ZnCdMg$_{2}$Te$_{2}$O$_{2}$ in Pm by r2SCAN → mean distance from Te to its 4 nearest neighbours 2.876 Å
Cd$_{3}$TeS$_{2}$ in Cmc2$_{1}$ by PBEsol → mean distance from Te to its 4 nearest neighbours 2.801 Å
Zn$_{10}$S$_{6}$TeSe$_{3}$ in P1 by PBEsol → mean distance from Te to its 4 nearest neighbours 2.573 Å
HgCd$_{3}$STe$_{2}$Se in Cm by PBEsol → mean distance from Te to its 4 nearest neighbours 2.784 Å, mean distance from Se to its 4 nearest neighbours 2.665 Å
Li3NbTe2S2 in Cmm2 by PBEsol → mean distance from Te to its 4 nearest neighbours 2.777 Å